Computed values

[HSE06] α-Al2O3 (space group R-3c), La on Al's site, charge +1, spin 1/2, about C1 symmetry, nucleus: Al with 6 O at 1.84 to 1.98 Å, 1.88 Å from the atom with the most spin (remark: the isotropic part lacks core polarization): aluminum-27 A-tensor principal value closest to zero = -9.53 MHz, intermediate-magnitude principal value of the ²⁷Al hyperfine tensor = -11.4 MHz, ²⁷Al principal hyperfine constant A_ii (largest in magnitude) = -12.1 MHz
[HSE06] wurtzite aluminum nitride (space group P63mc), V_Al–C_N pair, charge -1, spin 1/2, about Cs symmetry, nucleus: Al with 4 N at 1.87 to 1.89 Å, 1.87 Å from the atom with the most spin, mean of 2 alike (remark: this charge is never the stable one; the isotropic part lacks core polarization): aluminum-27 A-tensor principal value closest to zero = -26.1 MHz, intermediate-magnitude principal value of the ²⁷Al hyperfine tensor = -29.6 MHz, ²⁷Al principal hyperfine constant A_ii (largest in magnitude) = -30.3 MHz